Computed values

Crystal, Symmetry, System, Theory, Remark, Result
decomposition of SiHF2* into SiF2* and H* over Ni/Si-terminated NiSi(010) (lattice constants ordered b < a < c), -, -, r²SCAN+rVV10//rev-vdW-DF2, the same calculation in rev-vdW-DF2 missed its lab check, "intrinsic activation energy of the surface step, from the adsorbed reactant 0.26 eV"
wurtzite InN, P63mc, Zr on In's site, DFT-r2SCAN, -, "Q_Bader(Zr), q = +1 2.32 e"
an adlayer of C2H5 on Al/Sc-terminated Al3Sc(111), -, 1.16 nm² cell, rev-vdW-DF2, "not checked against measurements; at best metastable in rev-vdW-DF2; a forced packing, past saturation", "adsorbate formation energy averaged over the layer, 12.1 nm⁻², with chemical potentials set by CH4(g) and H2(g) 2.87 eV"
HCOO on the (111) surface of iridium, -, -, rev-vdW-DF2, -, net adsorbate charge (Bader partitioning of the electron density) -0.48 e; adsorption-induced work function change at a coverage of one adsorbate per 1.03 nm² -0.47 eV; harmonic ν_max of the adsorbate 2976 cm-1
interstitial H at the asymmetric 52.2° grain boundary (3 -4 0)/(2 -11 10) (Σ75) in fcc Cu, -, "site ranked 78 of 151 from the most stable by a learned potential, 1.04 solute atoms per nm²", DFT-r2SCAN, -, d_min(H-Cu) 1.71 Å; Bader charge on the hydrogen solute -0.27 e; atomic volume of the H solute (Voronoi) 7.4 Å^3
InGaZnO4 in a low-density amorphous state at 5.24 g/cm³, -, "O atom (bonded to 3 In; 3.00 Å from the defect) at interstitial H (charge -1; as H on metal; nearest metals In at 1.8 Å, Zn at 2.7 Å, Zn at 2.7 Å, Ga at 2.9 Å and Ga at 3.3 Å)", LAK on r²SCAN geometries, such values missed their lab check; a learned potential made the glass; usually not the lowest form at this charge, electric quadrupole coupling constant C_Q of the O-17 nucleus 6.08 MHz
clean Mo(110) + 4.8 Br/nm², -, "recoil ejection of Br from the surface, outermost surface Br, 3-fold coordinated to Mo, kicked straight out along the normal, lateral cell area 0.84 nm², 0 K", PBEsol on r²SCAN geometries, the same calculation in r2SCAN missed its lab check on differences between elements' cohesive energies, energy cost of removing a neutral bromine atom with all atomic positions fixed 4.35 eV
"1L H-MoSTe (S-Mo-Te, S side down) on 1L WSe2 in the AbA BaB configuration", -, "stacking order: bottom → top, anions: uppercase, in-plane lattices: strained to match", rev-vdW-DF2, not checked against measurements, theoretical band-gap energy 0.36 eV
amorphous HfO2 film surface with an areal OH density of 6.7/nm², -, "reaction C5H9O2* + H* → tBuCOOH at a full inhibitor layer of pivalic acid (bound by tBuCOOH + OH* → C5H9O2* + H2O; 3.3 per nm²), 1.19 nm² periodic slab model", transition-state theory on optB88-vdW//r²SCAN+rVV10, "r2SCAN+rVV10 missed its lab check on layers' densities and losses; from a constrained structure, not a true saddle; one patch of a glass that a learned potential made; with estimated vibrations", "common logarithm of the net per-site reaction rate in s⁻¹ at 150 °C, competition from other reactions ignored -9.5; common logarithm of the net per-site reaction rate in s⁻¹ at 250 °C, competition from other reactions ignored -4.1; common logarithm of the net per-site reaction rate in s⁻¹ at 350 °C, competition from other reactions ignored -0.5; common logarithm of the net per-site reaction rate in s⁻¹ at 450 °C, competition from other reactions ignored 2.1"
alpha-quartz silica, -, "Al replacing Si, charge +1, spin 1, about C2 symmetry, nucleus: Si with 4 O at 1.60 to 1.61 Å, 3.73 Å from the atom with the most spin, mean of 2 alike", DD-PBE0 on HSE06 geometries, "HSE06, which gave the structure, may spread the hole too far; the isotropic part lacks core polarization", ²⁹Si Fermi contact term 1.01 MHz; ²⁹Si dipolar hyperfine coupling T (A∥ = a_iso + 2T) -0.23 MHz
Pt_4 cluster on the clean Ta-terminated θ-TaN(0001) surface, -, "lowest-energy structure found, unreacted with the surface", r²SCAN+rVV10, this method missed its lab check; the program warned about an electronic state; the slab's magnetism may be an artefact; a cluster changed between flat and heaped in this method, "−E_form per atom of the adsorbed cluster, relative to isolated adatoms (positive = stable) 0.00 eV; adatom detachment energy (one atom, final state an isolated adatom) 0.05 eV; formation energy per atom with respect to bulk metal -1.40 eV; average binding energy per atom of the supported cluster, free-atom reference (positive = bound) 7.51 eV; reaction energy for dissociation into adsorbed fragments of 2 and 2 atoms 0.26 eV"
YMgTl, P-62m, r2SCAN structure, r²SCAN + Boltzmann transport with a constant relaxation time, this method missed its lab check on Hall coefficients for a constant mean free path; the mean Hall coefficient's sign depends on the scattering that is assumed; so anisotropic that a polycrystal's value can lie far from the mean, "weak-field ordinary Hall coefficient at 295 K with the magnetic field along the a axis -31.8 ×10⁻¹⁰ m³/C; ordinary weak-field Hall coefficient at 295 K with the field along the c axis (negative for electron-like carriers) 290 ×10⁻¹⁰ m³/C; low-field ordinary Hall constant at 295 K, averaged over field directions (positive if hole-like) 75.6 ×10⁻¹⁰ m³/C"